First-principles data

We ran GAM on FeCo2Ni2Pt [Amm2] (1 + 1 superlattice) (remark: doubtful: it includes the strain energy of another functional's geometry) and found that its formation energy is 0.0 eV/atom.

When B4 MgO is calculated with DFT-HSE06, the bulk modulus is 123 GPa. As measured, MgO (phase not stated) has a bulk modulus of 153.3 GPa (293 K, cubic, from single-crystal elastic constants).